{"formula": "hydrolytic cleavage of the Si–H bond in Si(OH)₂F-H in liquid water", "case": "3 further explicit waters, in pure water, associative path", "xc": "LC-ωPBE-D3(BJ)/SMD//B3LYP-D4", "remark": "this method missed its lab check", "activation free energy at 25 °C (largest rise from the reactants or any earlier minimum) [kJ mol⁻¹]": 86.0, "decadic logarithm of the Eyring–Polanyi rate per bond in s⁻¹ at 25 °C in neat water": -2.3}
{"formula": "initially clean TiN(100) with 5.6 nm⁻² of N replaced, each by 2 O", "case": "reaction N(surface) + O2(g) → 2 O(surface) + 1/2 N2(g), 0.71 nm² cell", "xc": "rev-vdW-DF2//r2SCAN+rVV10", "remark": "not checked against measurements; a rebuilt layer, which a real surface needn't reach", "mean reaction energy between zero coverage and this coverage [eV]": -5.93}
{"formula": "(001) face of silicon (2×1 structure, rest of the surface covered with H)", "case": "band of the wag of GeH2 bonded to two Si (mixed with the twist of GeH2 bonded to two Si; one mode per cell) at the reacting site before the step Cl* + H* → HCl(g) (with both atoms from the first of two neighbouring top atoms that aren't dimerised (SiH-Cl and GeH-H); each site atom also has an outer H), 2.4 nm² cell", "xc": "r2SCAN+rVV10", "remark": "not checked against measurements; this method's intensities are noisy on Si and Ge, and weak ones by twofold or more", "infrared band strength per cell for out-of-plane polarisation [km/mol]": 0.0}
{"formula": "Pca2₁ HfO₂ with 6.25% Ti on the cation sites", "case": "(111) film at +3% biaxial strain, one quasi-random Hf30Ti2O64 cell, uniform polarization reversal with the polar and spacer layers swapping roles", "xc": "LDA", "remark": "not checked against measurements", "polarisation switching barrier [meV per formula unit]": 61.9, "E_reversed − E_initial (dopants fixed in place) [meV per formula unit]": 0.0, "½ΔP on switching, c-axis component [μC/cm²]": 45.3}
{"formula": "Si2H6 adsorbed on bare monoclinic ZrO2(-111)", "case": "coverage 0.75 per nm², reacted: split into SiH3 (on O) and SiH3 (on Zr), 1 Si-Si bond opened", "xc": "rev-vdW-DF2//r2SCAN+rVV10", "remark": "not checked against measurements; other products may be lower", "adsorption energy of the reacted state relative to the gas-phase molecule (negative if exothermic) [eV]": -1.13}
{"formula": "Mg-doped rutile TiO₂ with 1 Mg replacing Ti and 1 O vacancy per 8 formula units", "case": "lowest arrangement found, (101) film clamped to the lattice of MoO2, space group P1", "xc": "HSE06 on r2SCAN+rVV10 geometries", "remark": "not checked against measurements; for one orientation of the dopants", "computed VBM–CBM gap [eV]": 3.85}
{"formula": "a-HfO₂ on a-InGa₃Zn₂O₈", "case": "model's only O atom bonded to three In and one Zn in the amorphous InGa3Zn2O8 in a stack", "xc": "PBEsol on HSE06 geometries", "remark": "atoms' shifts narrowly missed their lab check; one small model of the interface", "O 1s binding energy shift in the initial-state approximation, relative to the average binding energy in the interior of the amorphous InGa₃Zn₂O₈ [eV]": -0.19}
{"formula": "Ta", "sg": "Im-3m", "case": "Re on Ta's site at the coherent twin boundary on (112), after sliding sideways from the ideal structure", "xc": "r²SCAN", "remark": "not checked against measurements", "segregation energy at the site closest to the fault plane (negative = bound) [eV]": 0.351, "segregation energy at the lowest-energy site near the fault (negative = bound) [eV]": 0.074}
{"formula": "cyclo[CH(SiI3)CHCHCHCH] adsorbed on Si-terminated Mo3Si(110)", "xc": "optB88-vdW//rev-vdW-DF2", "remark": "the same calculation in rev-vdW-DF2 missed its lab check", "ΔE_ads (negative for stable adsorption) [eV]": -2.37, "ΔE_form (ref. HI(g), SiH₄(g), CH₄(g), H₂(g)) [eV]": 1.34}
{"formula": "CH₃CHO(ads) → CH₃CO(ads) + H(ads) on the Cu(111) surface", "xc": "RPBE//rev-vdW-DF2", "remark": "not checked against measurements", "ΔE of reaction with adsorbates at infinite separation [eV]": 0.53}
{"formula": "pair of neutral H and La atoms in vacuum", "case": "lowest electronic state found, classical scattering by the repulsive part of the potential, by centre-of-mass energy", "xc": "scalar-relativistic Hartree-Fock", "remark": "not checked against measurements", "transport cross section at 100 eV [Å²]": 1.40, "transport cross section at 300 eV [Å²]": 0.629, "transport cross section at 1000 eV [Å²]": 0.225, "transport cross section at 3000 eV [Å²]": 0.0740}
{"formula": "AlN", "sg": "P6₃mc, no. 186", "case": "ordered alloy formed by replacing 1 out of every 8 Al atoms with Sn, wurtzite structure, neutral Al7SnN8 cell of symmetry P3m1, in shear on (10-10) along [-12-10], other stresses relaxed", "xc": "r²SCAN", "remark": "run without spin, though a magnetic state lies lower at the highest stress", "length of the most stretched Al–N bond at 14% shear strain [Å]": 1.990, "length of the most stretched Al–N bond at 17.5% shear strain [Å]": 2.007, "length of the most stretched Al–N bond at 21% shear strain [Å]": 2.025, "length of the most stretched Al–N bond at 24.5% shear strain [Å]": 2.044, "length of the most stretched Al–N bond at 26.2% shear strain [Å]": 2.052, "length of the most stretched Al–N bond at 28% shear strain [Å]": 2.052}
{"formula": "gaseous AgI", "case": "name: silver monoiodide", "xc": "binary-encounter-Bethe (BEB) theory on Hartree-Fock orbitals with an ωB97M-V threshold", "remark": "not checked against measurements; its ionization threshold is unsure; Hartree-Fock's electronic state may differ from DFT's", "peak electron-impact TICS [Å²]": 11.2, "electron impact energy at maximum σ_ion [eV]": 56}
{"formula": "gaseous W(CO)4(CNMe)", "case": "name: tetracarbonyl(methyl isocyanide)tungsten", "xc": "ωB97X-D3(BJ)", "center-to-ligand d_min(W–C) [Å]": 1.936, "center-to-ligand d_max(W–C) [Å]": 2.137, "smallest ∠(C–W–C) [deg]": 88, "widest C–W–C angle [deg]": 177}
{"formula": "a-InGaO (In:Ga = 3:1)", "case": "In atom (with a share of the trapped electrons; neighbours O at 2.12, 2.12, 2.20 and 2.30 Å; nearest metal In at 2.84 Å; 4.92 Å from the defect) at interstitial H (charge -1; as a hydroxyl; nearest metals In at 2.6 Å, In at 2.7 Å, In at 2.8 Å, In at 2.9 Å and In at 3.1 Å)", "xc": "r²SCAN", "remark": "not checked against measurements; a learned potential made the glass; it may ionize in a larger cell; metals trap two of the electrons, and in HSE06 such forms are almost never as stable as charge +1; without the cell's charged background, about 0.2 eV higher per unit of positive charge; with the core hole its sign may differ", "initial-state indium 1s core-electron binding energy minus its mean value in the film without defects [eV]": 0.47, "In 1s binding energy shift in the initial-state approximation, relative to the same atom without the defect [eV]": -0.29}
{"formula": "the gas-phase reaction YCp3(PH3) → YCp3 + PH3", "xc": "a collision-limit estimate on ωB97M-V//PBE0-D3(BJ)", "remark": "not checked against measurements", "log10 of the upper-bound first-order rate constant (s⁻¹) in the high-pressure limit at 200 °C": 12.4}